DFT results

Crystal; Space group; System; Method; Result
K2B2S7; P-1, No. 2; Ba at the K position (BaK), 1/8 substitution; r2SCAN; ΔE_sub -1.04 eV
half-Heusler VRuSb; F-43m; -; SCAN; "calculated widest band gap in the vicinity of the Fermi level 0.457 eV; calculated energy gap between occupied and unoccupied states 0.457 eV"